Computed values

Calculations on In2AlGaO6 in R3 with r²SCAN yield a hole mass (harmonic mean over directions) of 1.714 m_e, a shear modulus (Hill average) of 93.32 GPa, a Young's modulus (Hill average) of 240.4 GPa, an elastic constant C11 of 371.8 GPa, an elastic constant C12 of 166.2 GPa and an elastic constant C13 of 101.9 GPa.

With LDA, we obtain for a sheet of ordered Sn0.5Ge0.5S0.75Te0.25 in Pm, #6 (N = 2 layers) (remark: doubtful: the gap is so narrow that the bands may be inverted) a hole mass (harmonic mean over directions) of 0.371 m_e.